DFT results

Ca on Al's site next to Li on Al's site in wurtzite AlN (P63mc) (charge 0, spin 1/2, about C1 symmetry, nucleus: N with 4 Al at 1.86 to 1.90 Å, 2.84 Å from the atom with the most spin) was studied in r2SCAN on HSE06 geometries (remark: in a test radical the isotropic part was over 25% off the all-electron value), where its isotropic ¹⁴N hyperfine coupling a equals 5.83 MHz and its axial ¹⁴N hyperfine coupling b (A∥ = a + 2b) equals 1.60 MHz.
A nearest-neighbor Mn_Ga–F_N pair in wurtzite GaN (charge +1, spin 5/2, about Cs symmetry, nucleus: N with 3 Ga at 1.90 to 1.92 Å and 1 Mn at 2.03 Å, 2.03 Å from the atom with the most spin) was studied in PBEsol on HSE06 geometries, where its isotropic ¹⁴N hyperfine coupling a equals 0.78 MHz, its axial ¹⁴N hyperfine coupling b (A∥ = a + 2b) equals 0.36 MHz, its quadrupole coupling eQVzz/h of ¹⁴N equals -1.20 MHz and its net spin on the atom (in its Voronoi cell) equals 0.093 electrons.
A nearest-neighbor Mg_B–Mg_B pair in hexagonal BN (at the measured lattice, charge -1, spin 1/2, about C1 symmetry, nucleus: N with 2 B at 1.40 to 1.41 Å and 1 Mg at 1.97 Å, 2.66 Å from the atom with the most spin) was studied in r2SCAN on HSE06 geometries (remark: this charge is never the stable one; in a test radical the isotropic part was over 25% off the all-electron value), where its isotropic ¹⁴N hyperfine coupling a equals 19.8 MHz and its axial ¹⁴N hyperfine coupling b (A∥ = a + 2b) equals 4.74 MHz.